DFT results

Cu replacing Al at the coincidence interface of RhAl(110) with O-terminated α-quartz SiO2(0001), Al replaced by a solute atom 3.2 Å from the interface, coverage one solute per 1.25 nm², 10 and 6 surface cells matched, relative rotation 0°, SiO2 strained 0.9% and -1.1% by DFT (r2SCAN) (remark: not checked against measurements; an idealized interface, with no sites tried inside the SiO2; the partner has distorted) -> segregation energy from a substitutional site in bulk RhAl (negative if bound) 0.94 eV
substitutional Ag at the Rh site of the Σ5 (310)[001] symmetric tilt grain boundary in CsCl-type RhAl, solute swapped for a Rh atom 1.3 Å from the plane of the boundary, one per 0.84 nm² of boundary area by DFT (r2SCAN) (remark: not checked against measurements) -> segregation energy from a substitutional site in bulk RhAl (negative if bound) -1.45 eV